{"formula": "Ba2CaMoO6(100) surface", "sg": "No. 225", "case": "top layer CaMoO4, then O, from the bulk band edges", "xc": "HSE", "conduction band minimum below the vacuum level [eV]": 2.87}
{"formula": "Br8Hg2NpRb", "sg": "No. 2", "xc": "r²SCAN+rVV10", "bulk layer spacing d [Å]": 6.25, "shortest interlayer contact distance d_min [Å]": 3.08}